formula, symmetry, case, method, remark, result
AgCu2Sn, #25, "[001] axis strained by -2.25%, remaining dimensions unchanged", DFT (PBEsol), -, E_strained − E_unstrained 3.925 meV/atom; uniaxial tensile stress (negative in compression) -3.561 GPa
TaNbO5, #6, uniaxial strain ε = -1.5% along [001], MACE-MPA-0 (machine-learned potential), doubtful, E_strained − E_unstrained 1.407 meV/atom; uniaxial tensile stress (negative in compression) -1.963 GPa
MoTe2, -, "2D sheet, under an in-plane biaxial strain of +1.2%", DFT (PBE), -, E_strained − E_unstrained 3.159 meV/atom; avg. in-plane σ2D (tension > 0) 1.168 N/m
Ga3AlO6, Cm, -0.5% biaxial strain in the (100) plane, DFT (PBE), -, E_strained − E_unstrained 0.441 meV/atom; mean in-plane normal stress in the tension-positive convention -1.220 GPa